formula  case  theory  remark  result
peroxide defect formed by hole self-trapping (charge state +2) in amorphous In-Ga-Zn-O (In:Ga:Zn = 1:3:2)  on atoms within a few Å of an O site at the VBM, initially bonded to Zn (1.90 Å), Zn (1.91 Å) and In (2.06 Å)  HISS  a learned potential made the glass; not checked against measurements, and a related check on crystals missed; one site in one model  (0/+2) thermodynamic transition level below the conduction band edge 2.74 eV; (0/+2) thermodynamic transition level above the valence band edge 1.02 eV
La-substituted polar orthorhombic ZrO$_2$ with La on 6.25% of cation sites and 1.56% of the O sites vacant to compensate it  (001) layer strained biaxially by +1%, random alloy modelled by a single Zr$_{30}$La$_2$O$_{63}$ SQS, no domain walls, long axis as 1 and polarization direction as 3, fluorite taken as the nonpolar reference  r2SCAN+rVV10  not checked against measurements  elastic constant C$_{44}$ 80 GPa; elastic constant C$_{55}$ 68 GPa; elastic constant C$_{66}$ 97 GPa